compound  space group  case  method  result
Ca2TiSnO6  Fm-3m  -  PBEsol  lowest Γ-point phonon frequency excluding acoustic modes (imaginary reported as negative) -225.6 1/cm; average high-frequency dielectric constant 4.943; long-wavelength index of refraction (isotropic average) 2.223; signed birefringence (nε − nω) 0.000
alpha-Mg2V2O7  P21/c, monoclinic  -1% uniaxial strain along [010]  PET-OMAD-S (machine-learned potential)  lowest Γ-point phonon frequency excluding acoustic modes (imaginary reported as negative) 110.9 1/cm
TiTaCo3Cu  R3m  -  EAM (force field)  lowest Γ-point phonon frequency excluding acoustic modes (imaginary reported as negative) 59.75 1/cm
Zr3AlP  Cmcm, orthorhombic  -  PET-MAD-S 1.6 (machine-learned potential)  lowest Γ-point phonon frequency excluding acoustic modes (imaginary reported as negative) 93.49 1/cm
Hf2CoIr2NiAl2  P-4m2, tetragonal  -  PET-OMat-S (machine-learned potential)  lowest Γ-point phonon frequency excluding acoustic modes (imaginary reported as negative) 80.03 1/cm
Zr3Co4Ge4  Immm  -  PET-OMat-S (machine-learned potential)  lowest Γ-point phonon frequency excluding acoustic modes (imaginary reported as negative) 62.08 1/cm
Li2ScInS4  P2221, orthorhombic  -  MACE-MPA-0 (machine-learned potential)  lowest Γ-point phonon frequency excluding acoustic modes (imaginary reported as negative) 67.21 1/cm
ordered Rb1.5K0.5HgPb  Pm, monoclinic  -  r²SCAN  lowest Γ-point phonon frequency excluding acoustic modes (imaginary reported as negative) 25.75 1/cm
Ta2Co3Al3  P4mm, tetragonal  -  MACE-MPA-0 (machine-learned potential)  lowest Γ-point phonon frequency excluding acoustic modes (imaginary reported as negative) 104.5 1/cm
BaAl2HfO6  R-3, rhombohedral  -  PBEsol  lowest Γ-point phonon frequency excluding acoustic modes (imaginary reported as negative) 71.47 1/cm; average high-frequency dielectric constant 3.305; long-wavelength index of refraction (isotropic average) 1.818; signed birefringence (nε − nω) -0.071
CaSnZn2O4  Pmm2, orthorhombic  -  MACE-MPA-0 (machine-learned potential)  lowest Γ-point phonon frequency excluding acoustic modes (imaginary reported as negative) 83.45 1/cm
half-Heusler YNiBi  -  -2% biaxial strain in the (001) plane  PBEsol  lowest Γ-point phonon frequency excluding acoustic modes (imaginary reported as negative) 150.2 1/cm
TaMnCoAl  F-43m, cubic  -  GAM  lowest Γ-point phonon frequency excluding acoustic modes (imaginary reported as negative) 216.8 1/cm
LiAl2NbO6  R3, rhombohedral  -  PBEsol  lowest Γ-point phonon frequency excluding acoustic modes (imaginary reported as negative) 227.7 1/cm; average high-frequency dielectric constant 4.207; long-wavelength index of refraction (isotropic average) 2.051; signed birefringence (nε − nω) -0.100
Ni3Pt4Cu  P4/mmm, tetragonal  -  MACE-MPA-0 (machine-learned potential)  lowest Γ-point phonon frequency excluding acoustic modes (imaginary reported as negative) 51.46 1/cm
TiMo8  I4/mmm, tetragonal  -  PET-OMat-S (machine-learned potential)  lowest Γ-point phonon frequency excluding acoustic modes (imaginary reported as negative) 140.4 1/cm